DFT results

an Al2Cu3Ti(10-10) slab [P63/mmc, hexagonal] (10.6 Å thick film) was studied in DFT (r2SCAN), where its surface formation energy equals 1.98 J/m^2. The (010) surface of CaNi2P4 [Fddd] (6.9 Å film) was studied in r2SCAN+rVV10, where its surface formation energy equals 1.26 J/m^2.